formula	space group	functional	result
Mn$_{2}$HfSe$_{6}$	C2/m	r2SCAN+rVV10	B/G 1.58; longitudinal speed of sound 3.17 km/s; shear sound velocity 1.86 km/s; Debye-averaged speed of sound 2.06 km/s; θ$_{D}$ 217 K; minimum lattice contribution to the thermal conductivity 0.48 W m-1 K-1
CsRbPo5	Cm	r2SCAN+rVV10	Po 6p projected DOS at the Fermi level (states/eV per Po atom) 0.072
InHfS2	P3m1	r2SCAN+rVV10	density of states at the Fermi energy 0.41 per eV per atom
MgAg$_{5}$Ga	P4/mmm	DFT-r2SCAN	unscreened Drude plasma frequency ħω_p 7.96 eV; minimum unscreened plasma energy over polarizations 7.59 eV; lowest-energy plasmon 7.72 eV; −ε$_{1}$/ε$_{2}$ at 633 nm 2.5; opaque-surface solar absorptance α$_{sol}$ 15 %; daylight transmission at 10 nm thickness 38 %